PET-OMat-S (machine-learned potential) run on La3AlC (space group Pm-3m) finished: volume = 28 Å³ per atom
PBEsol run on Pb2TiSnO6 (space group I4/m), at 8 GPa finished: volume = 12 Å³ per atom